Computed values

| Compound | Space group | Functional | Result |
|---|---|---|---|
| Cd$_{7}$ZnTe$_{8}$ | F-43m | r2SCAN+rVV10 shifted to the HSE06 gap | refractive index at long wavelengths 2.69; electronic permittivity 7.23; refractive index at 589 nm 3.00; onset of direct absorption at 1 per μm 1.64 eV; calculated onset above band gap 0.03 eV; onset of direct absorption at 10 per μm 2.86 eV |
| YInSe$_{2}$ | R-3m | r2SCAN+rVV10 shifted to the HSE06 gap | refractive index at long wavelengths 2.91; electronic permittivity 8.48; refractive index at 589 nm 3.37; birefringence at long wavelengths 0.186; birefringence at 589 nm 0.366; onset of direct absorption at 1 per μm 2.19 eV |
| ZnAlAsSe | R3m | r2SCAN shifted to the HSE06 gap | refractive index at long wavelengths 2.65; electronic permittivity 7.00; refractive index at 589 nm 2.85; birefringence at long wavelengths 0.019; birefringence at 589 nm 0.028; onset of direct absorption at 1 per μm 2.56 eV |
| CuV$_{5}$O$_{12}$ | C2 | r2SCAN+U shifted to the HSE06 gap | refractive index at long wavelengths 2.52; electronic permittivity 6.34; refractive index at 589 nm 2.71; birefringence at long wavelengths 0.376; birefringence at 589 nm 0.454; onset of direct absorption at 1 per μm 1.29 eV |
| Ba$_{3}$Np$_{2}$O$_{7}$ | I4/mmm | r2SCAN shifted to the HSE06 gap | refractive index at long wavelengths 2.01; electronic permittivity 4.05; refractive index at 589 nm 2.07; birefringence at long wavelengths 0.040; birefringence at 589 nm 0.047; Abbe number 21 |
| RbAgGa$_{2}$Br$_{8}$ | P-3 | r2SCAN+rVV10 shifted to the HSE06 gap | refractive index at long wavelengths 1.88; electronic permittivity 3.52; refractive index at 589 nm 1.92; birefringence at long wavelengths 0.011; birefringence at 589 nm 0.013; Abbe number 26 |
| C$_{8}$H$_{6}$Br$_{2}$O$_{2}$ | P2$_{1}$/c | r2SCAN+rVV10 shifted to the HSE06 gap | refractive index at long wavelengths 1.83; electronic permittivity 3.36; refractive index at 589 nm 1.89; birefringence at long wavelengths 0.215; birefringence at 589 nm 0.249; Abbe number 20 |
| Cs$_{4}$Nb$_{3}$Si$_{4}$O$_{17}$ | C2/m | r2SCAN shifted to the HSE06 gap | refractive index at long wavelengths 2.33; electronic permittivity 5.42; birefringence at long wavelengths 1.209; birefringence at 589 nm 1.438; onset of direct absorption at 1 per μm 1.03 eV; calculated onset above band gap 0.20 eV |
| Ca7V3N9 | P21/m | r2SCAN shifted to the HSE06 gap | refractive index at long wavelengths 2.64; electronic permittivity 6.95; refractive index at 589 nm 2.56; birefringence at long wavelengths 0.128; birefringence at 589 nm 0.514; onset of direct absorption at 1 per μm 1.23 eV |
| AgScSi$_{2}$O$_{6}$ | C2/c | r2SCAN shifted to the HSE06 gap | refractive index at long wavelengths 1.78; electronic permittivity 3.17; refractive index at 589 nm 1.80; birefringence at long wavelengths 0.030; birefringence at 589 nm 0.032; Abbe number 53 |
| Cu$_{3}$Co$_{9}$O$_{16}$ | C222 | r2SCAN+U shifted to the HSE06 gap | refractive index at long wavelengths 2.47; electronic permittivity 6.09; refractive index at 589 nm 2.67; birefringence at long wavelengths 0.029; birefringence at 589 nm 0.035; onset of direct absorption at 1 per μm 2.47 eV |
| RbAg$_{3}$Cd$_{4}$F$_{12}$ | Im-3 | r2SCAN shifted to the HSE06 gap | refractive index at long wavelengths 1.60; electronic permittivity 2.56; refractive index at 589 nm 1.62; Abbe number 44; onset of direct absorption at 1 per μm 4.05 eV; calculated onset above band gap 1.01 eV |
| BaPu(BO$_{3}$)$_{2}$ | R-3 | r2SCAN shifted to the HSE06 gap | refractive index at long wavelengths 1.81; electronic permittivity 3.26; refractive index at 589 nm 1.85; birefringence at long wavelengths 0.112; birefringence at 589 nm 0.136; Abbe number 22 |
| Ag$_{2}$NiFeF$_{7}$ | Imma | r2SCAN+U shifted to the HSE06 gap | refractive index at long wavelengths 1.66; electronic permittivity 2.76; refractive index at 589 nm 1.70; birefringence at long wavelengths 0.036; birefringence at 589 nm 0.049; onset of direct absorption at 1 per μm 2.66 eV |
| Cd$_{2}$(CN$_{2}$)F$_{2}$ | C2/m | r2SCAN shifted to the HSE06 gap | refractive index at long wavelengths 1.79; electronic permittivity 3.19; refractive index at 589 nm 1.82; birefringence at long wavelengths 0.385; birefringence at 589 nm 0.426; Abbe number 32 |
| Ba$_{3}$GeN | C2/m | r2SCAN+rVV10 shifted to the HSE06 gap | refractive index at long wavelengths 3.73; electronic permittivity 13.9; refractive index at 589 nm 3.38; birefringence at long wavelengths 0.378; birefringence at 589 nm 0.517; onset of direct absorption at 1 per μm 0.63 eV |